With SevenNet-l3i5 (machine-learned potential), we obtain for Zr6C2O (Pnnm) (remark: without LO-TO splitting) an ω_max(Γ) of 462 1/cm.
With r²SCAN, we obtain for the (010) face of orthorhombic B4Mo2Zr (#71) (t_film = 8.2 Å) a surface energy σ of 3.5 J/m2.